With r2SCAN+rVV10, we obtain for Ga2GeSe2 (P3m1) a net magnetic moment of 0.00 μB/atom.
With PBEsol, we obtain for Hf3NiAu2Al2Sn (Imm2) a net magnetic moment of 0.00 μB/atom.
With PBEsol, we obtain for AcPdIn (P-62m) a net magnetic moment of 0.00 μB/atom.
With r2SCAN, we obtain for Ti8VB18 (P6/mmm) a net magnetic moment of 0.00 μB/atom.
With r2SCAN+rVV10, we obtain for Ac2TeSe (Fd-3m) a net magnetic moment of 0.00 μB/atom.
With rev-vdW-DF2, we obtain for CaZnPbAs2 (P-3m1) a net magnetic moment of 0.00 μB/atom.
With r2SCAN, we obtain for Ru5 Si3 (Pbam, No. 55) a net magnetic moment of 0.00 μB/atom.
With r2SCAN+rVV10, we obtain for Pr2NiSb2 (I-42d) (remark: 4f moments left out) a net magnetic moment of 0.00 μB/atom.